First-principles data

| Compound | Symmetry | System | Theory | Remark | Result |
|---|---|---|---|---|---|
| Cu₂GaBTe₄ | I-4 | uniaxial strain ∥ [100]: -0.5% | DFT (PBEsol) | - | min. optical phonon freq. at Γ (imag. as negative) 59.08 cm-1 |
| Ag2AuSbTe4 | I-42m | - | PET-OMAD-S (machine-learned potential) | - | average volume per atom 32.0 Å^3/atom |
| TiVCo₂P₂ | P-4m2 | - | PET-OMat-S (machine-learned potential) | without LO-TO splitting | ω_max(Γ) 391 cm-1 |
| Cd3AsClI2 | Pm | - | MACE-MPA-0 (machine-learned potential) | - | min. optical phonon freq. at Γ (imag. as negative) 26.81 cm-1 |